Computed values

With HSE06, we obtain for Nb2TiSiC4 (space group P3m1) an elastic constant C33 of 350.6 GPa, an elastic constant C44 of 55.43 GPa, a Poisson's ratio (Hill average) of 0.328, a longitudinal speed of sound in a polycrystal of 7.799 km/s, a transverse speed of sound in a polycrystal of 3.950 km/s and an elastic Debye temperature of 563.4 K. With HSE06, we obtain for Y3AuZn2 (space group P4/mmm) an elastic constant C33 of 104.5 GPa, an elastic constant C44 of 46.51 GPa, a Poisson's ratio (Hill average) of 0.271, a longitudinal speed of sound in a polycrystal of 4.090 km/s, a transverse speed of sound in a polycrystal of 2.293 km/s and an elastic Debye temperature of 266.9 K.